First-principles data

* CuNb₃ in Cmmm, on the lattice of V3Cu: SevenNet-0 (machine-learned potential) (remark: doubtful: it relaxed to a cell whose proportions differ from the given one's by over 8%) B0 480 GPa